Calculated properties

| Crystal | Space group | Method | Remark | Result |
|---|---|---|---|---|
| CuZn2InSe4 | I-42m | DD-r2SCANH with spin-orbit coupling | - | excess of the least direct gap over the band gap by DD-r2SCANH 0.00 eV |
| Ba3CdGa | Cmcm | r2SCAN+rVV10 | the magnetic order is undecided | largest atomic moment 0.07 μB; magnetisation 0.01 T; size of the spin polarisation at Fermi level 9 % |